Calculated properties

Cd3SeS2 (space group Imm2); PET-OMAD-S+D3(BJ) (machine-learned potential); average volume per atom 25 Å3/atom